Mg3V2O8 (Cmce), Cu substituting for V, 1 in 4 / PBEsol / energy of substitution: 10.92 eV
4Hb-TaS2 (P63/mmc), Gd substituting for Ta (site 2 of 2), 6.25% Gd / HSE06+D3(BJ) / largest atomic spin magnetic moment: 7.026 μ_B
AlB2-type MgB2 (P6/mmm), Bi substituting for Mg, 12.5% Bi / HSEsol / DOS within ~0.4 eV of E_F: 0.171 states/eV per atom
rhodium zinc silicide Rh5Zn4Si (P4/mmm), (110) surface, film thickness 4.2 Å / EV93 (remark: doubtful) / DOS within ~0.2 eV of E_F: 1.042 states/eV per atom